1. non-crystalline Al$_2$O$_3$ with 7.2 surface OH groups per square nanometer, reaction MoO2Br2 → MoO2Br* + Br* at a full inhibitor layer of acetylacetone (enol) (bound by Hacac + OH* → C5H7O2* + H2O; 3.6 per nm²), less one molecule per cell,, 1.11 nm² cell: optB88-vdW//r2SCAN+rVV10 (remark: not checked against measurements; a product has no bond to the surface, and might desorb; one patch of a glass that a learned potential made; the slab has a lower form) ΔE$_{rxn}$ (separated reactants → adsorbed products) -1.27 eV
2. *CH$_3$N → *CH$_2$N + *H on the N/Ti-terminated TiN(100) facet: optB88-vdW//rev-vdW-DF2 (remark: not checked against measurements) energy change of the surface reaction, each species adsorbed on its own 0.72 eV
3. formation of MoO(HCl)NCl$_3$* from MoO(NH)Cl$_4$* on the Mo/N-terminated (001) surface of β-Mo$_2$N: RPBE//rev-vdW-DF2 (remark: this method puts whole depositions too far uphill) energy change of the surface reaction, each species adsorbed on its own 0.05 eV
4. reaction cyclo[C(C(C)(CH3))CCC(C)CHCH]* → CH3C(C)C(CC)CHCHCC* on Ru(0001): r2SCAN+rVV10//rev-vdW-DF2 (remark: not checked against measurements) energy change of the surface reaction, each species adsorbed on its own -0.28 eV